{"compound": "intermetallic YPd₄Au₃", "space_group": "Pmma, no. 51", "system": "Ag on the Au site (site 2 of 3), 1 in every 12 substituted", "method": "HSE06", "N(E) within ~0.4 eV of EF [states/eV per atom]": 0.245}
{"compound": "niobium manganese sulfide NbMn₂S₆", "system": "O on the S site (next to 1 Mn and 2 Nb) in a sheet, 1 in every 18 substituted", "method": "r2SCAN+rVV10", "N(E) within ~0.4 eV of EF [states/eV per atom]": 0.267, "spin polarization ratio near the Fermi energy [%]": -41.23, "maximum atom-resolved spin moment [Bohr magnetons]": 2.947}
{"compound": "WPtAl", "space_group": "I-4m2", "system": "neutral C interstitial, 24-atom cell", "method": "r2SCAN", "N(E) within ~0.4 eV of EF [states/eV per atom]": 0.468}
{"compound": "titanium sulfide TiS", "space_group": "P6̄m2, no. 187", "system": "W on the Ti site, 1 in every 18 substituted", "method": "HSE06", "N(E) within ~0.4 eV of EF [states/eV per atom]": 0.220}
{"compound": "intermetallic ZrRhAl₅", "space_group": "P4/mmm, no. 123", "system": "neutral native Rh interstitial, supercell size: 28 atoms", "method": "PBEsol", "N(E) within ~0.4 eV of EF [states/eV per atom]": 0.313}
{"compound": "titanium molybdenum selenide TiMoSe₄", "space_group": "Cm, no. 8", "system": "neutral antisite Se on the Mo sublattice, supercell size: 36 atoms", "method": "HSE12s", "N(E) within ~0.4 eV of EF [states/eV per atom]": 0.244}
{"compound": "zirconium gold carbide Zr₂AuC", "space_group": "P2₁/m, no. 11", "method": "HSE06", "N(E) within ~0.4 eV of EF [states/eV per atom]": 0.439}
{"compound": "intermetallic SrZn₃Ga₂", "space_group": "P6/mmm, no. 191", "method": "LDA", "N(E) within ~0.4 eV of EF [states/eV per atom]": 0.333}
{"compound": "ZrNi2Si2", "space_group": "I4/mmm", "system": "Ge substituting for Ni, 1 in 10", "method": "vdW-DF2", "N(E) within ~0.4 eV of EF [states/eV per atom]": 0.449}
{"compound": "titanium selenide Ti₅Se₄", "space_group": "I4/m, no. 87", "method": "r2SCAN+rVV10", "N(E) within ~0.4 eV of EF [states/eV per atom]": 0.742}
{"compound": "Rb2OsF6", "space_group": "P-3m1", "method": "r2SCAN+rVV10", "remark": "doubtful: the run may have ended in a false, metastable or unconverged electronic or spin state", "N(E) within ~0.4 eV of EF [states/eV per atom]": 0.335, "spin polarization ratio near the Fermi energy [%]": -100}
{"compound": "intermetallic Ti₂Ru", "space_group": "I4/mmm, no. 139", "method": "r2SCAN+SOC", "N(E) within ~0.4 eV of EF [states/eV per atom]": 0.973}
{"compound": "6R-TaS2", "space_group": "R3m", "system": "Se substituting for Ta (site 2 of 2), 1 in 8", "method": "r2SCAN+D3(BJ)", "N(E) within ~0.4 eV of EF [states/eV per atom]": 0.380}
{"compound": "titanium tantalum copper germanide TiTaCu₂Ge₄", "space_group": "P4mm, no. 99", "method": "AM05", "N(E) within ~0.4 eV of EF [states/eV per atom]": 0.255}
{"compound": "intermetallic Ag₉In₅", "space_group": "P3m1, no. 156", "system": "Al on the In site (site 2 of 5), x_Al = 6.67%", "method": "HSE06", "N(E) within ~0.4 eV of EF [states/eV per atom]": 0.290}
{"compound": "ordered Zr₀.₅Ti₀.₅Se₂", "space_group": "P2/m, no. 10", "method": "HSE06", "remark": "doubtful: the average over energy may be far from the value at the Fermi level itself, and can even change the other way", "N(E) within ~0.4 eV of EF [states/eV per atom]": 0.052}
{"compound": "ScHf2ZrN4", "space_group": "P2/m", "system": "neutral Hf-on-Sc antisite, 32-atom cell", "method": "r2SCAN", "N(E) within ~0.4 eV of EF [states/eV per atom]": 0.284}
{"compound": "intermetallic Sc₂Pt₂In", "space_group": "P4/mbm, no. 127", "system": "neutral antisite In on the Sc sublattice, supercell size: 30 atoms", "method": "r2SCAN+D3(BJ)+SOC", "N(E) within ~0.4 eV of EF [states/eV per atom]": 0.556}
{"compound": "intermetallic Ca₂PtAu", "space_group": "Fm3̄m, no. 225", "system": "Y on the Ca site, 1 in every 16 substituted", "method": "HSE06", "N(E) within ~0.4 eV of EF [states/eV per atom]": 0.411}
{"compound": "Sc₄As₃Te", "space_group": "P6₃/mmc, no. 194", "method": "r2SCAN+rVV10", "N(E) within ~0.4 eV of EF [states/eV per atom]": 0.303}
{"compound": "scandium palladium telluride Sc₂Pd₉Te", "space_group": "P4/mmm, no. 123", "system": "Pt on the Pd site (site 4 of 4), x_Pt = 11.1%", "method": "r2SCAN", "N(E) within ~0.4 eV of EF [states/eV per atom]": 0.598}
{"compound": "barium lanthanum ruthenium germanide BaLaRu₂Ge₂", "space_group": "P4mm, no. 99", "system": "neutral Ge vacancy defect (site 2 of 2), supercell size: 24 atoms", "method": "MS-B86bl", "N(E) within ~0.4 eV of EF [states/eV per atom]": 0.689}
{"compound": "intermetallic Zr₃Pd₂In", "space_group": "P4/mmm, no. 123", "system": "Ag on the In site, 1 in every 4 substituted", "method": "HISS", "remark": "doubtful: it relaxed to a cell whose proportions differ from the given one's by over 8%", "N(E) within ~0.4 eV of EF [states/eV per atom]": 0.703}
{"compound": "intermetallic In₃Sn₅", "space_group": "Pmmm, no. 47", "system": "neutral In vacancy defect (next to 4 In and 8 Sn), supercell size: 32 atoms", "method": "HSE06", "N(E) within ~0.4 eV of EF [states/eV per atom]": 0.461}